DFT results

Cu3Ru4O12 [Im-3] by r2SCAN => ΔH_f -1.02 eV per atom
antiperovskite Ca₃NSb by strained cells' levels (r2SCAN, without spin-orbit coupling) => deformation potential E_def of the valence band 2.3 eV
HfISe [Pmmn], scheme: MBD-FI, parts: layers by HSE06+TS => exfoliation energy from HSE06 with the Tkatchenko–Scheffler correction 21.8 meV Å⁻²
AlFe₃Sc₂ [R3̄m], (011̄2) face by r2SCAN => work function 3.55 eV